{"compound": "BiAgF₄ (101)", "space_group": "P4/mmm, tetragonal", "system": "thickness t = 13.0 Å", "method": "vdW-DF3-opt2", "calculated band gap Eg [eV]": 2.17}